{"formula": "BaCo3Ni2", "sg": "P6/mmm", "xc": "r2SCAN meta-GGA", "lowest ω_opt(Γ) (< 0 if imaginary) [cm^-1]": -91.19}
{"formula": "Cu5Zn4In", "sg": "P4/mmm", "case": "-1.6% uniaxial strain along [110]", "xc": "DFT-LDA", "density of electronic states g(E) within roughly 0.2 eV on either side of the Fermi level [states/eV per atom]": 0.221}
{"formula": "SnNi2AuIn2", "sg": "Cmmm", "xc": "DFT-LDA", "calculated Eg [eV]": 0.0}
{"formula": "Cd3ZnS2Te2", "sg": "P3m1", "xc": "DFT (PBEsol)", "V/N [Å3/atom]": 28}